Computed values

A surface Pt atom (bonded to 9 Pt, and to O of the adsorbate; 0.1 Å above the adsorbate-free surface's top heavy atom; one of 3 alike) beside reacted H2O2 (split into 2 × OH (on Pt)) on clean (111) surface of platinum (surface coverage 0.94 nm⁻²) was studied in r2SCAN ΔSCF on r2SCAN+rVV10 geometries (remark: other products may be lower), where its core-level Pt 4f7/2 binding energy (from the Fermi level, calibrated to one measured line) equals 71.22 eV, its core-level Pt 4f7/2 binding-energy shift (relative to the substrate's own line) equals 0.16 eV, its initial-state part of the Pt 4f7/2 shift (relative to the substrate's own line) equals 0.04 eV and its final-state (screening) part of the Pt 4f7/2 shift (relative to the substrate's own line) equals 0.12 eV.